Computed values

Calculations on YSn3Te4 [No. 221] with r²SCAN, for the best-conducting or the mean polarisation yield a lowest plasmon energy (best-conducting or mean polarization) of 0.94 eV.
With r²SCAN, for the best-conducting or the mean polarisation, we obtain for CaMg4In5 [P4/m] a lowest plasmon energy (best-conducting or mean polarization) of 11.57 eV.
Calculations on Nb2N3 [No. 71] with r²SCAN, for the best-conducting or the mean polarisation yield a lowest plasmon energy (best-conducting or mean polarization) of 13.82 eV.
With r²SCAN, for the best-conducting or the mean polarisation, we obtain for ThCrB4 [No. 55] (remark: above a zero of ε1 at 0.74 eV that is too damped to count) a lowest plasmon energy (best-conducting or mean polarization) of 17.81 eV.
Calculations on ThPtP [No. 187] (wavelength: 633, thickness: 10) with PBEsol, for the best-conducting or the mean polarisation (remark: above a zero of ε1 at 1.00 eV that is too damped to count) yield a lowest plasmon energy (best-conducting or mean polarization) of 15.39 eV.
With PBEsol, for the best-conducting or the mean polarisation, we obtain for PbMgTa2O6 [No. 146] (wavelength: 633, thickness: 200) (remark: above a zero of ε1 at 0.25 eV that is too damped to count) a lowest plasmon energy (best-conducting or mean polarization) of 2.41 eV.
Calculations on Pd2Al [No. 62] with r²SCAN, for the best-conducting or the mean polarisation (remark: above a zero of ε1 at 4.17 eV that is too damped to count) yield a lowest plasmon energy (best-conducting or mean polarization) of 15.79 eV.
With PBEsol, for the best-conducting or the mean polarisation, we obtain for NaMo2S4 [No. 12] (wavelength: 633, thickness: 10) (remark: above a zero of ε1 at 1.10 eV that is too damped to count) a lowest plasmon energy (best-conducting or mean polarization) of 20.58 eV.
Calculations on CsHg2 [Imma] with r²SCAN+rVV10, for the best-conducting or the mean polarisation yield a lowest plasmon energy (best-conducting or mean polarization) of 6.26 eV.
Calculations on AcBiBr [No. 63] with r²SCAN+rVV10, for the best-conducting or the mean polarisation yield a lowest plasmon energy (best-conducting or mean polarization) of 11.25 eV.
With r²SCAN, for the best-conducting or the mean polarisation, we obtain for Sc2RuOs [Fm-3m] (remark: above a zero of ε1 at 1.85 eV that is too damped to count) a lowest plasmon energy (best-conducting or mean polarization) of 11.93 eV.
With r²SCAN+rVV10, for the best-conducting or the mean polarisation, we obtain for Na2CaHg [No. 59] a lowest plasmon energy (best-conducting or mean polarization) of 5.14 eV.
Calculations on Lu2PtSi [No. 225] with r²SCAN, for the best-conducting or the mean polarisation (remark: above a zero of ε1 at 2.14 eV that is too damped to count) yield a lowest plasmon energy (best-conducting or mean polarization) of 15.45 eV.
Calculations on Nb2Pd [Fmmm] (wavelength: 633, thickness: 10) with PBEsol, for the best-conducting or the mean polarisation yield a lowest plasmon energy (best-conducting or mean polarization) of 12.26 eV.
With r²SCAN, for the best-conducting or the mean polarisation, we obtain for CaHf2TiN4 [R-3m] (wavelength: 633, thickness: 10) a lowest plasmon energy (best-conducting or mean polarization) of 14.46 eV.
Calculations on Na5CaRh2Ge2 [P4mm] with r²SCAN, for the best-conducting or the mean polarisation yield a lowest plasmon energy (best-conducting or mean polarization) of 6.61 eV.